Calculated properties

Al2 C2 Ca1 (P-3m1, trigonal) by PET-OMat-S+D3(BJ) (machine-learned potential) (remark: without LO-TO splitting) -> highest phonon wavenumber at q = 0 (without LO–TO splitting) 592 cm^-1
Be3ZnS2Se2 (R3m) by PET-OMAD-S (machine-learned potential) (remark: without LO-TO splitting) -> highest phonon wavenumber at q = 0 (without LO–TO splitting) 596 cm^-1
LaRh2Si2N (I4/mmm), +4.5% biaxial strain in the (100) plane, other dimensions held by HISS (remark: without LO-TO splitting) -> highest phonon wavenumber at q = 0 (without LO–TO splitting) 797 cm^-1
Au1 Li1 Nb1 (Cmme, orthorhombic), at the lattice parameters of NbAuAg by DFT-PBEsol (remark: without LO-TO splitting) -> highest phonon wavenumber at q = 0 (without LO–TO splitting) 330 cm^-1
Sc4Sb3Se (Pm-3m) by DFT (LDA) (remark: without LO-TO splitting) -> highest phonon wavenumber at q = 0 (without LO–TO splitting) 252 cm^-1
TlLiCd3O4 (Cm), on the lattice of CsLiCd3O4 by DFT-r2SCAN (remark: without LO-TO splitting) -> highest phonon wavenumber at q = 0 (without LO–TO splitting) 522 cm^-1
hexagonal vanadium disilicide, shear strain of +2.25% between the [11-20] and [1-100] directions by DFT-HSE06 (remark: without LO-TO splitting) -> highest phonon wavenumber at q = 0 (without LO–TO splitting) 451 cm^-1
Zn4As2IBr (I-4), +1.6% biaxial strain in the (100) plane by DFT-r2SCAN (remark: without LO-TO splitting) -> highest phonon wavenumber at q = 0 (without LO–TO splitting) 294 cm^-1